* CNb2 (space group P-3m1), magnesium on the niobium site, 1 in 18: r2SCAN N(E) within ~0.4 eV of EF 0.430 states/eV per atom
* GaIn2N8Sc5 (space group Cm), neutral indium vacancy (site 2 of 2), 32-atom cell, from the pure elements: r2SCAN E_form 5.74 eV
* Al3AsInP3 (space group Pmm2): r2SCAN calculated width of the largest electronic gap close to EF 1.714 eV, calculated E_LUMO − E_HOMO 1.714 eV
* GaPd2RhSc4 (space group R-3m), (10-10) surface plane, 4.0 Å film: HISS vacuum work function 3.26 eV
* Ag2CdGeSeTe3 (space group Ama2): r2SCAN lattice constant a 8.910 Å, length of lattice vector b 8.776 Å, cell length c 12.59 Å, calculated density 5.820 g cm⁻³, mean nearest-neighbour distance 2.603 Å, avg. distance from Se to its 4 NNs 2.622 Å
* NbTi (space group Pm-3m), (1 1 0) surface plane, 4.6 Å film: r2SCAN vacuum work function 4.42 eV
* CdI6Sn2 (space group C2/m): PBEsol+D3 calculated Eg^dir 1.997 eV
* Pd2ScSn, (10-10) thin film, about 12 Å thick (on the ordered crystal's own axes): HSE06 N(E) within ~0.2 eV of EF 0.374 states/eV per atom